Simulation summary

compound & system & method & remark & result \\
\hline
the reaction BH2OC(CH3)(CHC(CH3)(O))* → BHOC(CH3)(CHC(CH3)(O))* + H* on Mo(110) & - & harmonic transition-state theory on optB88-vdW//rev-vdW-DF2 & the same calculation in rev-vdW-DF2 missed its lab check on barriers; a lower, chelated state may have been missed & log10 of the forward rate constant in s⁻¹ (200 °C) 11.5; log10 of the forward rate constant in s⁻¹ (300 °C) 11.9; log10 of the forward rate constant in s⁻¹ (400 °C) 12.3 \\
reaction Al(CH3)2Cl* → Al(CH3)2* + Cl* on Al-terminated RuAl(100) precovered with 1.9 dmbd per nm² & 1.61 nm² cell, dmbd: 2,3-dimethylbutadiene & harmonic transition-state theory on optB88-vdW//rev-vdW-DF2 & the same calculation in rev-vdW-DF2 missed its lab check on clean surfaces' barriers; the barrier may be too high, as the path starts above the reactants' lowest state; the saddle has no imaginary mode on a rigid slab; may be too fast, as any rise to the separated fragments isn't counted & log10 of the forward rate constant in s⁻¹ (200 °C) 5.9; log10 of the forward rate constant in s⁻¹ (300 °C) 7.2; log10 of the forward rate constant in s⁻¹ (400 °C) 8.0; log10 of the reaction probability per collision from the gas (300 °C, if the layer doesn't block it) 0.0 \\
HCHO* → CH₂* + O* step on iridium(111) carrying 2.5 preadsorbed N,N'-dimethylacetamidinate (Me-amd) ligands per nm² & 1.61 nm² cell, Me-amd: N,N'-dimethylacetamidinate & harmonic transition-state theory on optB88-vdW//rev-vdW-DF2 & the same calculation in rev-vdW-DF2 missed its lab check on clean surfaces' barriers & log10 of the forward rate constant in s⁻¹ (200 °C) 2.0; log10 of the forward rate constant in s⁻¹ (300 °C) 3.9; log10 of the forward rate constant in s⁻¹ (400 °C) 5.3; log10 of the backward rate constant in s⁻¹ (300 °C, per site at unit coverages) 3.6 \\
the reaction CH2OH* → CH2* + OH* on Al-terminated Ni2Al3(10-11) & - & harmonic transition-state theory on RPBE//rev-vdW-DF2 & - & log10 of the forward rate constant in s⁻¹ (200 °C) 8.5; log10 of the forward rate constant in s⁻¹ (300 °C) 9.4; log10 of the forward rate constant in s⁻¹ (400 °C) 10.1; log10 of the backward rate constant in s⁻¹ (300 °C, per site at unit coverages) -7.4 \\